First-principles data

crystal; symmetry; system; functional; remark; result
BaCaAg2Te2F2; P4mm, No. 99; -; r2SCAN; -; volume 23.0 Å³/atom
W2Ta2C3; C2/m; -; r2SCAN+rVV10; -; volume 11.7 Å³/atom
NbP2; C2/m, No. 12; +2% biaxial strain in the (001) plane; PET-MAD-S 1.6+D3(BJ) (machine-learned potential); -; "elastic strain energy 9.835 meV/atom; half-trace of the in-plane stress tensor (compression negative) 4.828 GPa"
MgZrSi2O7; C2, No. 5; -; r2SCAN; -; volume 11.5 Å³/atom
La2TaPt4Si3; P-4m2; on the lattice of Ca2TaPt4Si3; PBEsol; -; "DOS near E_F (about ±0.2 eV) 0.673 states/eV per atom; G_VRH 44.46 GPa; Young's modulus E in the Hill approximation 123.8 GPa; elastic stiffness coefficient c11 254.3 GPa; elastic stiffness coefficient c12 127.5 GPa; elastic stiffness coefficient c13 180.4 GPa"
Ti7W5; Cmmm, No. 65; -; PET-OMat-S (machine-learned potential); -; frequency of the lowest Γ-point optical mode (negative values denote imaginary frequencies) 63.04 cm⁻¹
calcite-type AlBO3; R-3c; -; HSE06+BSE; -; "E_b (lowest direct exciton) 1.382 eV; R at 589 nm 7.795 %; refractive index at 589 nm 1.775"
Mg2CrTaN4; P2/m, No. 10; -1.5% uniaxial strain along [100]; r2SCAN; -; theoretical energy gap 0.66 eV
Sn4ZnSeTe4; R3m, No. 160; -; LDA; doubtful: it includes the strain energy of another functional's geometry; E_form -0.28 eV atom⁻¹
LaYO3; R-3; R-3 order with 50% unlike pairs; PBEsol; doubtful: a label or description may not fit the structure that was computed; total energy minus that of the R-3 configuration in which 61% of pairs are unlike 26.79 meV/atom
MnHfF6; Fm-3m, No. 225; spins tetrahedral; LDA; -; "maximum local spin moment 4.553 Bohr magnetons; E − E(FM start) -1.790 meV per Mn atom"
Pb4SnS2Se3; R-3m, No. 166; -; PBE0; -; theoretical energy gap 1.07 eV